Computed values

compound	symmetry	case	theory	remark	result
monoclinic TaLaO4	-	(001)-oriented surface, O-terminated, with La beneath, from the bulk band edges	r²SCAN	-	electron affinity 1.83 eV
α-Al2O3	R-3c	Ti on Al's site next to Zn on Al's site	HSE06	-	transition level above valence band (+2/+1) 0.15 eV; transition level below conduction band (+2/+1) 7.95 eV; transition level above valence band (+1/0) 0.51 eV; transition level below conduction band (+1/0) 7.60 eV; transition level above valence band (0/-1) 4.62 eV; transition level below conduction band (0/-1) 3.49 eV
MgTiIrAl intermetallic	F-43m, #216	(100)-oriented surface, TiAl-terminated, with MgIr beneath and, on the other side, MgIr-terminated, with TiAl beneath	r²SCAN	-	mean surface energy 2.08 J/m²; mean tensile surface stress averaged over directions 4.2 N/m
MgCu2SiTeSe3	Cm, #8	V_Se center, 2a site at x = 0.89, y = 0, z = 0.74, growth conditions giving the lowest defect formation energy	r²SCAN with HSE06 band edges	further charges may be stable	formation energy with Fermi level in mid gap 2.09 eV
P2N6H10S	P21/c	Cl on S's site, in equilibrium with the phases into which the crystal would decompose	r²SCAN+rVV10 with HSE06 band edges	-	formation energy with Fermi level at valence band top (charge +1) -0.52 eV; formation energy with Fermi level at valence band top (charge 0) 2.35 eV; formation energy with Fermi level at valence band top (charge -1) 4.79 eV
potassium erbium oxide KErO2	R-3m, #166	Mg_Er center	r²SCAN with HSE06 band edges	-	unpaired electrons outside 4f shells (charge +1) 0.00; unpaired electrons outside 4f shells (charge 0) 1; unpaired electrons outside 4f shells (charge -1) 0.00
Ba2BN2F	Pnma, #62	K_Ba center, Wyckoff position 4c at (0.18, 0.25, 0.51)	r²SCAN with HSE06 band edges	further charges may be stable	emission width at 300 K (electron capture at charge 0) 0.47 eV
barium hafnium oxide Ba2HfO4	I4/mmm, #139	V_Ba center	HSE06	further charges may be stable	transition level above valence band (-1/-2) 0.84 eV; transition level below conduction band (-1/-2) 4.01 eV
rubidium gold selenide RbAuSe	Cmcm, #63	(010)-oriented surface, Se-terminated, with Rb beneath, from the bulk band edges	r²SCAN+rVV10	-	ionization energy 4.37 eV
lithium tantalum oxide Li5TaO5	C2/m, #12	V_Ta center	HSE06	-	transition level above valence band (0/-1) 1.91 eV; transition level below conduction band (0/-1) 3.46 eV; transition level above valence band (-1/-2) 2.21 eV; transition level below conduction band (-1/-2) 3.16 eV; transition level above valence band (-2/-3) 2.59 eV; transition level below conduction band (-2/-3) 2.77 eV
titanium tin oxide Ti2SnO6	P-31m, #162	Ti_i center, in the growth regime where the defect forms most readily	r²SCAN with HSE06 band edges	further charges may be stable	formation energy with Fermi level at valence band top (charge +4) -11.04 eV; formation energy with Fermi level at valence band top (charge +3) -7.76 eV
CaCu	P21/m	(101) surface, ending in Cu over 4 Ca	r²SCAN	-	surface energy 0.59 J/m2
strontium yttrium oxide SrY2O4	Pnma, #62	Mg_Y center, Wyckoff position 4c at (0.08, 0.25, 0.39)	r²SCAN with HSE06 band edges	-	zero phonon line (electron capture at charge 0) 4.21 eV; relaxation energy (electron capture at charge 0) 1.18 eV; mean phonon energy (electron capture at charge 0) 45 meV; lower bound on the Huang Rhys factor (electron capture at charge 0) 26.1; classical barrier to nonradiative capture (electron capture at charge 0) 1.96 eV; emission peak if radiative (electron capture at charge 0) 3.04 eV
Ca3Ga2N4	C2/c	La on Ca's site, site 8f at 0.12 0.36 0.54	r²SCAN with HSE06 band edges	further charges may be stable	unpaired electrons (charge +1) 0.00; unpaired electrons (charge 0) 1
UAs2	P4/nmm	(100) surface, ending in UAs2 over UAs2	r²SCAN	-	surface energy 1.31 J/m2
Tl2Cu(SeO4)2·6H2O Tutton's salt	-	(010)-oriented surface, O-terminated, with H beneath	r²SCAN	-	outer atoms move out from slab middle (O) -0.21 Å